Computed values

At the PBEsol level, a (010) slab of Ga2AlPAs2 (No. 44) (4.0 Å film) shows an ionization potential (IP) of 5.39 eV.

According to MACE-MPA-0 (machine-learned potential), Mo4Al2CN (P-3m1) has a modulus of rigidity (Hill average) of 83.60 GPa, a Young's modulus (Voigt–Reuss–Hill average) of 218.6 GPa, a second-order elastic constant C11 of 277.5 GPa, a second-order elastic constant C12 of 106.8 GPa, a second-order elastic constant C13 of 162.7 GPa and a second-order elastic constant C33 of 305.2 GPa.

At the r²SCAN level, Bi2Se2S (Pnma) shows a highest zone-center phonon frequency of the computed cell of 260.6 cm-1.

According to LDA, a neutral Ge vacancy in a sheet of GeBiSbTe4 (28-atom cell, from the pure elements) has a formation energy E_f of 1.45 eV.

At the PBEsol level, a (0001) slab of BaPb3 (No. 166) (22.9 Å film) shows an E_surf of 0.45 J/m2.

At the PBE level, Zr3WRu2Si3 (No. 38) shows a Debye temperature from elastic constants of 465.5 K.

At the PBEsol level, P on the N site (PN) (site 6 of 6) in Hf2ZrTa3N6 (No. 156) (1 in 24) shows a substitution energy of 3.72 eV.

According to PBE, Al5P3N2 (No. 160) has a computed energy band gap of 0.00 eV.

According to SevenNet-l3i5+D3(BJ) (machine-learned potential), F on the O site (FO) (next to 2 Ga) in InGaO3 (No. 155) (1 in 24) has a substitution energy of -0.30 eV.

According to LDA, a (110) slab of CsRbGeF6 (No. 216) (12.7 Å film) has an ionization potential (IP) of 8.36 eV.

According to PBE, a (11-20) slab of HfZr2S6 (No. 164) (7.0 Å film) has an ionization potential (IP) of 5.29 eV.

According to PBEsol, a sheet of HfSnSe2S2 has a ΔE_mix vs. isostructural 2D HfSnSe4 and 2D HfSnS4 of 3.033 meV per atom.